First-principles data

amorphous oxide with a metal composition of In:Ga:Zn = 2:2:1, Zn atom (neighbours O at 1.85, 1.93, 2.03 and 2.15 Å; nearest metal Ga at 2.71 Å; 2.89 Å from the defect) at interstitial H (charge +1; as a hydroxyl; nearest metals In at 2.7 Å, Zn at 2.9 Å, In at 3.0 Å, Zn at 3.0 Å and In at 3.0 Å) | LAK on r2SCAN geometries (remark: such values missed their lab check; a learned potential made the glass; includes a lasting rearrangement of the glass) | ⁶⁷Zn NQCC (C_Q) -33.3 MHz | η (EFG) 0.58
amorphous In-Ga-Zn oxide (In:Ga:Zn = 3:2:1), Zn atom (bonded to 4 O and 1 H; to 5 O without the defect; 1.76 Å from the defect) at an O vacancy with one H 2.9 Å away (charge -1; as H on metal; the missing O was bonded to 1 In, 1 Ga and 2 Zn; the metals nearest to the vacant site are Ga at 1.7 Å, In at 1.9 Å, Zn at 2.2 Å, Zn at 2.3 Å and In at 3.6 Å) | r2SCAN (remark: such values missed their lab check; a learned potential made the glass; it may ionize in a larger cell; metals trap two of the electrons, and in HSE06 such forms are almost never as stable as charge +1) | ⁶⁷Zn NQCC (C_Q) 12.4 MHz | η (EFG) 0.30
amorphous In-Zn oxide (In:Zn = 1:5), Zn atom (bonded to 4 O and 1 H; to 4 O without the defect; 2.22 Å from the defect) at interstitial H (charge -1; as H on metal; nearest metals Zn at 1.7 Å, Zn at 1.8 Å, Zn at 2.2 Å, Zn at 2.7 Å and Zn at 2.7 Å) | HSE06 on r2SCAN geometries (remark: such values missed their lab check; a learned potential made the glass; usually not the lowest form at this charge; the sign means little, as η is near 1) | ⁶⁷Zn NQCC (C_Q) 14.8 MHz
amorphous In-Zn oxide (In:Zn = 2:1), Zn atom (bonded to 5 O at 1.95 to 2.36 Å), defect-free, quenched sample 5 | HSE06 on r2SCAN geometries (remark: such values missed their lab check; a learned potential made the glass) | ⁶⁷Zn NQCC (C_Q) -16.6 MHz
amorphous oxide with a metal composition of In:Ga:Zn = 1:3:6, Zn atom (bonded to 4 O; 2.71 Å from the defect) at an O vacancy holding one H (charge +1; as H on metal; the missing O was bonded to 1 Ga and 3 Zn; nearest metals Zn at 1.7 Å, Zn at 2.1 Å, Ga at 2.7 Å, Zn at 2.7 Å and Ga at 3.5 Å) | LAK on r2SCAN geometries (remark: such values missed their lab check; a learned potential made the glass; the sign means little, as η is near 1) | ⁶⁷Zn NQCC (C_Q) -30.8 MHz
amorphous In-Zn oxide (In:Zn = 1:2), Zn atom (bonded to 5 O; 3.71 Å from the defect) at interstitial H (charge -1; as a hydroxyl; nearest metals Zn at 2.3 Å, In at 2.4 Å, Zn at 2.5 Å, Zn at 2.6 Å and In at 3.1 Å) | r2SCAN (remark: such values missed their lab check; a learned potential made the glass; it may ionize in a larger cell; metals trap two of the electrons, and in HSE06 such forms are almost never as stable as charge +1; includes a lasting rearrangement of the glass; the sign means little, as η is near 1) | ⁶⁷Zn NQCC (C_Q) -22.9 MHz | η (EFG) 0.94
amorphous oxide with a metal composition of In:Ga:Zn = 2:1:2, Zn atom (bonded to 4 O; to 5 O without the defect; 2.80 Å from the defect) at an O vacancy (charge +2; the missing O was bonded to 2 In and 1 Zn; nearest metals In at 1.7 Å, In at 2.4 Å, Zn at 2.8 Å, Ga at 3.1 Å and Zn at 3.5 Å) | LAK on r2SCAN geometries (remark: such values missed their lab check; a learned potential made the glass) | ⁶⁷Zn NQCC (C_Q) 11.4 MHz
amorphous oxide of Ga and Zn in the atomic ratio 1:5, Zn atom (bonded to 4 O; 3.87 Å from the defect) at an O vacancy holding one H (charge -1; as H on metal; the missing O was bonded to 5 Zn; nearest metals Zn at 2.0 Å, Zn at 2.0 Å, Zn at 2.2 Å, Zn at 2.4 Å and Zn at 2.5 Å) | HSE06 on r2SCAN geometries (remark: such values missed their lab check; a learned potential made the glass; it may ionize in a larger cell; metals trap two of the electrons, and in HSE06 such forms are almost never as stable as charge +1) | ⁶⁷Zn NQCC (C_Q) -12.2 MHz
amorphous oxide with a metal composition of In:Ga:Zn = 1:1:2, Zn atom (bonded to 4 O; 2.67 Å from the defect) at interstitial H (charge -1; as H on metal; nearest metals Zn at 1.8 Å, Zn at 1.8 Å, Zn at 2.5 Å, Zn at 2.7 Å and In at 3.0 Å) | LAK on r2SCAN geometries (remark: such values missed their lab check; a learned potential made the glass; usually not the lowest form at this charge) | ⁶⁷Zn NQCC (C_Q) -20.5 MHz
amorphous oxide with a metal composition of In:Ga:Zn = 1:1:4, Zn atom (bonded to 4 O; 3.37 Å from the defect) at an O vacancy with one H 2.1 Å away (charge -1; as H on metal; the missing O was bonded to 1 Ga and 2 Zn; the metals nearest to the vacant site are Ga at 1.5 Å, Zn at 1.6 Å, Zn at 1.9 Å, Ga at 3.3 Å and Zn at 3.4 Å) | r2SCAN (remark: such values missed their lab check; a learned potential made the glass; it may ionize in a larger cell; metals trap two of the electrons, and in HSE06 such forms are almost never as stable as charge +1) | ⁶⁷Zn NQCC (C_Q) 25.3 MHz | η (EFG) 0.76
amorphous oxide of Ga and Zn in the atomic ratio 2:1, Zn atom (bonded to 4 O; 3.49 Å from the defect) at interstitial H (charge -1; as H on metal; nearest metals Zn at 1.7 Å, Zn at 1.7 Å, Ga at 2.5 Å, Ga at 3.1 Å and Ga at 3.3 Å) | LAK on r2SCAN geometries (remark: such values missed their lab check; a learned potential made the glass; usually not the lowest form at this charge; includes a lasting rearrangement of the glass; the sign means little, as η is near 1) | ⁶⁷Zn NQCC (C_Q) -14.0 MHz
low-density amorphous structure of InGaZnO4 at 5.53 grams per cubic centimetre, Zn atom (bonded to 4 O; 3.98 Å from the defect) at an O vacancy with one H 4.3 Å away (charge +1; as H on metal; the missing O was bonded to 3 Ga and 1 Zn; the metals nearest to the vacant site are Ga at 2.1 Å, Zn at 2.2 Å, Ga at 2.4 Å, Ga at 2.5 Å and Ga at 3.1 Å) | HSE06 on r2SCAN geometries (remark: such values missed their lab check; a learned potential made the glass; the structure isn't a minimum in HSE06) | ⁶⁷Zn NQCC (C_Q) -28.3 MHz
amorphous In-Ga-Zn oxide (In:Ga:Zn = 2:3:1), Zn atom (bonded to 4 O; to 5 O without the defect; 2.37 Å from the defect) at an O vacancy (charge 0; the missing O was bonded to 2 In, 1 Ga and 1 Zn; nearest metals In at 1.9 Å, Ga at 2.2 Å, Zn at 2.4 Å, In at 2.8 Å and Ga at 3.5 Å) | HSE06 on r2SCAN geometries (remark: such values missed their lab check; a learned potential made the glass) | ⁶⁷Zn NQCC (C_Q) 32.4 MHz
amorphous In-Ga-Zn oxide (In:Ga:Zn = 10:1:1), Zn atom (bonded to 3 O; to 4 O without the defect; 2.74 Å from the defect) at an O vacancy holding one H (charge +1; as H on metal; the missing O was bonded to 3 In and 1 Zn; nearest metals In at 2.2 Å, In at 2.3 Å, Zn at 2.7 Å, In at 2.7 Å and Zn at 3.6 Å) | HSE06 on r2SCAN geometries (remark: such values missed their lab check; a learned potential made the glass) | ⁶⁷Zn NQCC (C_Q) 48.7 MHz
amorphous oxide of In and Zn in the atomic ratio 1:3, Zn atom (bonded to 4 O at 1.89 to 2.00 Å), defect-free, quenched sample 7 | r2SCAN (remark: such values missed their lab check; a learned potential made the glass) | ⁶⁷Zn NQCC (C_Q) -16.2 MHz | η (EFG) 0.70
amorphous oxide with a metal composition of In:Ga:Zn = 5:1:6, Zn atom (bonded to 4 O; 2.07 Å from the defect) at an O vacancy (charge +2; the missing O was bonded to 4 Zn; nearest metals Zn at 2.0 Å, Zn at 2.1 Å, Zn at 2.1 Å, Zn at 2.3 Å and Ga at 3.3 Å) | r2SCAN (remark: such values missed their lab check; a learned potential made the glass) | ⁶⁷Zn NQCC (C_Q) 29.5 MHz | η (EFG) 0.53